Computed values

β-SiC, Mg_{Si} center, 3C polytype, charge -1, spin 1/2, about C3v symmetry, nucleus: Si with 4 C at 1.88 to 1.89 Å, 4.59 Å from the atom with the most spin, mean of 3 alike by PBEsol on HSE06 geometries => spin-up minus spin-down electron count in the atom's Voronoi cell 0.006 electrons
ferroelectric orthorhombic HfO2, (Va_{O}–Si_{Hf}) defect complex, charge -3, spin 1/2, on the O site with 3 Hf at a mean 2.10 Å, about C1 symmetry, nucleus: Si with 2 O at 1.76 to 1.79 Å and 2 Hf at 2.59 to 2.83 Å, part of the defect and with the most spin by HSE06 (remark: the electron may be partly the host's own) => spin-up minus spin-down electron count in the atom's Voronoi cell 0.268 electrons, l = 0 projected spin population in the atom's PAW sphere 0.024 electrons, spin-up minus spin-down p occupation in the atom's PAW sphere 0.072 electrons, d-projected spin magnetization within the atom's PAW sphere 0.011 electrons